PBEsol gives barium trisulfide in Aea2 (-2.4% uniaxial strain parallel to [010]) (remark: doubtful) an ε(0) of 10.2.